Within a mean-field microkinetic model on rev-vdW-DF2 (worse than guessing on published processes), CoSi2 thermal ALD (Co(Me-amd)2/purge/Si2H6/purge) on CoSi2(110) with mixed Co/Si termination (doses: 10 Pa for 2 s then 100 Pa for 10 s, with 5 s purges, Me-amd: N,N'-dimethylacetamidinate) (remark: this model missed its lab check; the model has no sink for the precursor's carbon, so any that stays limits growth; no growth of CoSi2, with solid C favoured; that may be false, as this functional puts deposition too far uphill; not yet steady) is found to have a net growth per cycle of cobalt at a deposition temperature of 300 °C of 0.00 atoms/nm² and a net growth per cycle of silicon at a deposition temperature of 300 °C of 0.0089 atoms/nm².
thermal atomic layer deposition of Co on Co(0001) using Co2(CO)8 and 1,3-cyclohexadiene (doses: 10 Pa for 2 s then 100 Pa for 10 s, with 5 s purges, chd: 1,3-cyclohexadiene) was studied in a mean-field microkinetic model on optB88-vdW//rev-vdW-DF2 (worse than guessing on published processes) (remark: this model missed its lab check; the model has no sink for the precursor's carbon, so any that stays limits growth; saturation is unsure, as dense layers rebuild the surface; no growth of Co, with solid C favoured; that may be false, as this functional puts deposition too far uphill), where its net growth per cycle of cobalt at a deposition temperature of 300 °C equals 0.00 atoms/nm² and its net growth per cycle of cobalt at a deposition temperature of 400 °C equals 0.00 atoms/nm².